Calculated properties

At the r2SCAN meta-GGA level, V3MnIr4 (221) (Cmmm) shows a surface energy of 2.4 J/m².